Simulation summary

Within rev-vdW-DF2, the reaction CH3C(O)2CHC(CH3)O* + O* → CH3C(O)2CHC(CH2)O* + OH* on Ru(10-11) (remark: not checked against measurements) is found to have a reaction energy (each species adsorbed separately) of 0.09 eV.

Within rev-vdW-DF2, the reaction Mo((CH3)3CN)2(N(CH3)2)2(NH3)* → Mo((CH3)3CN)2(N(CH3)2)(NH3)* + N(CH3)2* on Mo/N-terminated β-Mo2N(001) (remark: this method puts whole depositions too far uphill; the program warned about an electronic state) is found to have a reaction energy (each species adsorbed separately) of -0.38 eV.